{"compound": "SnGeSeTe", "space_group": "R3m, no. 160", "system": "(11-20) surface plane, 10.5 Å film", "method": "DFT-r2SCAN", "mean distance to the nearest neighbour [Å]": 2.677, "distance between the film's outermost nuclei [Å]": 8.498, "shortest distance between two atoms [Å]": 2.599}
{"compound": "Bi3Ni", "space_group": "Pnma, no. 62", "system": "(010) surface plane, 8.2 Å film", "method": "DFT-PBEsol", "mean distance to the nearest neighbour [Å]": 2.568, "distance between the film's outermost nuclei [Å]": 6.606, "shortest distance between two atoms [Å]": 2.455}
{"compound": "Sn2Ca6O", "space_group": "Fm-3m, no. 225", "system": "(111) surface plane, 5.6 Å film", "method": "DFT-r2SCAN", "mean distance to the nearest neighbour [Å]": 2.614, "distance between the film's outermost nuclei [Å]": 2.808, "shortest distance between two atoms [Å]": 2.419}
{"compound": "Ga3Co6Fe", "space_group": "P21/m, no. 11", "system": "(010) surface plane, 4.0 Å film", "method": "DFT-r2SCAN", "mean distance to the nearest neighbour [Å]": 2.376, "distance between the film's outermost nuclei [Å]": 2.579, "shortest distance between two atoms [Å]": 2.310}